First-principles data

At the PBEsol level, LiCo2GaO4 [C2/m, no. 12] (+2% biaxial strain in the (001) plane) shows a first-shell Li bond distance (max.) of 2.062 angstrom and a lattice strain Δd/d_0 of the (001) planes of -1.600 %.

At the PBEsol level, Li2GaAlO4 [C2/m, no. 12] (+3% biaxial strain in the (010) plane) shows a first-shell Li bond distance (max.) of 2.268 angstrom and a lattice strain Δd/d_0 of the (010) planes of -0.937 %.